{"formula": "SrPdSn2Si", "sg": "I4mm", "xc": "PBEsol", "remark": "without LO-TO splitting", "ω_max(Γ) [cm⁻¹]": 333}
{"formula": "HfNi2Si2", "sg": "I4/mmm", "case": "P = 20 GPa", "xc": "PET-MAD-S 1.6 (machine-learned potential)", "remark": "without LO-TO splitting", "ω_max(Γ) [cm⁻¹]": 610}